Computed values

1. Y₄SnSbS₂ [P2/m, no. 10]: AM05 density of states within about 0.2 eV of the Fermi level 0.344 states/eV per atom
2. Cd₂CrAl₃O₈ [R-3m, no. 166]: PBEsol+SOC net moment 0.21 μB per atom
3. CoPd₂ [Immm, no. 71]: DFT (LDA) calculated band gap 0.00 eV
4. Ni₂ZrSnO₆ [R3, no. 146], non-spin-polarized: DFT-r2SCAN volume 11.0 Å³ per atom